Simulation summary

Crystal  Symmetry  Theory  Atomic volume [Å³ per atom]
LiCuAl<sub>2</sub>S<sub>4</sub>  I-4  r2SCAN  19
CsMn<sub>2</sub>GeCl<sub>8</sub>  P-3  r2SCAN+U+rVV10  26
LiHgPu<sub>2</sub>O<sub>8</sub>  Cmmm  r2SCAN+U  14
In<sub>2</sub>CrSnCl<sub>6</sub>  P-1  r2SCAN+U+rVV10  28
CoPd<sub>6</sub>Zn  P4/mmm  r2SCAN  14
Ta<sub>3</sub>SeI<sub>7</sub>  P6<sub>3</sub>mc  r2SCAN+rVV10  31
Sr<sub>2</sub>Zn<sub>2</sub>In  Cmmm  r2SCAN  28
RaV<sub>2</sub>(P<sub>2</sub>O<sub>7</sub>)<sub>2</sub>  P-1  r2SCAN+U  14
LaBi<sub>2</sub>Cu<sub>2</sub>O<sub>4</sub>S<sub>2</sub>  I4/mmm  r2SCAN+rVV10  17
Nb<sub>3</sub>Mn<sub>2</sub>Ru  P4/mmm  r2SCAN  15
TiGaAl  I4<sub>1</sub>/amd  r2SCAN  15
AgCuZrSe<sub>3</sub>  P2<sub>1</sub>/m  r2SCAN  22
TiTaTe<sub>4</sub>  P-3m1  r2SCAN+rVV10  27
C<sub>13</sub>H<sub>16</sub>O<sub>3</sub>Si  Cc  r2SCAN+rVV10  9
BaCaAg<sub>2</sub>Zn<sub>2</sub>  P-3m1  r2SCAN  25
NaNiMnSe<sub>3</sub>  P2<sub>1</sub>/m  r2SCAN  21
Li<sub>2</sub>InSbI<sub>6</sub>  R-3  r2SCAN+rVV10  38
ScHfSb2  R-3m  r2SCAN  25
Mn<sub>3</sub>CrSe<sub>8</sub>  R-3m  r2SCAN+rVV10  21
Y<sub>2</sub>CoRhAl  Imm2  r2SCAN  19
Ni<sub>6</sub>ZnGe  P-6m2  r2SCAN  11
La<sub>4</sub>IrIn<sub>2</sub>  C2/m  r2SCAN  32
MgAg<sub>2</sub>Sb  P4/mmm  r2SCAN  20
MgFe<sub>3</sub>Al<sub>9</sub>  C2/m  r2SCAN  15